DFT results

1. a single Rh adatom on one layer of pseudomorphic Rh on Ir(111): RPBE (remark: the same calculation in r2SCAN+rVV10 missed its lab check on metal adatoms; functionals disagree on its spin; the added element's arrangement is assumed) energy change on adsorbing an isolated atom on the surface (negative if bound) -3.574 eV
2. single Mo adatom on one pseudomorphic layer of Ta grown on W(110): RPBE (remark: the same calculation in r2SCAN+rVV10 missed its lab check on metal adatoms; the added element's arrangement is assumed) energy change on adsorbing an isolated atom on the surface (negative if bound) -4.155 eV
3. isolated Al adatom on Cu(100): r2SCAN+rVV10 (remark: this method missed its lab check on metal adatoms) energy change on adsorbing an isolated atom on the surface (negative if bound) -3.787 eV
4. single aluminum adatom on the clean (100) surface of silicon with a p(2×2) buckled-dimer reconstruction: HSE06+D3(BJ)//r2SCAN+rVV10 (remark: the same calculation in r2SCAN+rVV10 missed its lab check on metal adatoms; D3's coefficients switch near this geometry; may depend on the cell and k-mesh) energy change on adsorbing an isolated atom on the surface (negative if bound) -3.044 eV
5. single adatom of Mo on Ta(110) with one quarter of its top-layer sites taken by Zr: DFT-PBEsol (remark: the same calculation in r2SCAN+rVV10 missed its lab check on metal adatoms; the added element's arrangement is assumed) energy change on adsorbing an isolated atom on the surface (negative if bound) -5.936 eV
6. Cu/Cu(2 ML)/Ru(0001) (single adatom, pseudomorphic film): DFT-PBEsol (remark: the same calculation in r2SCAN+rVV10 missed its lab check on metal adatoms; the added element's arrangement is assumed) energy change on adsorbing an isolated atom on the surface (negative if bound) -3.062 eV
7. single adatom of Cu on Mo(110) with one quarter of its top-layer sites taken by Mn: r2SCAN+rVV10 (remark: this method missed its lab check on metal adatoms; the added element's arrangement is assumed) energy change on adsorbing an isolated atom on the surface (negative if bound) -3.684 eV
8. single adatom of Ru on Co(0001) with one quarter of its top-layer sites taken by Ga: r2SCAN+rVV10 (remark: this method missed its lab check on metal adatoms; the added element's arrangement is assumed) energy change on adsorbing an isolated atom on the surface (negative if bound) -4.587 eV
9. one Mo adatom on the Rh(111) surface biaxially compressed by 3%: RPBE (remark: the same calculation in r2SCAN+rVV10 missed its lab check on metal adatoms) energy change on adsorbing an isolated atom on the surface (negative if bound) -4.106 eV
10. a single Ir adatom on bare TiN(100): r2SCAN+rVV10 (remark: this method missed its lab check on metal adatoms; the program warned about an electronic state) energy change on adsorbing an isolated atom on the surface (negative if bound) -4.665 eV
11. adsorbed F monomer on the clean (001) surface of beta-Mo2N: rev-vdW-DF2 (remark: not checked against measurements) energy change on adsorbing an isolated atom on the surface (negative if bound) -5.235 eV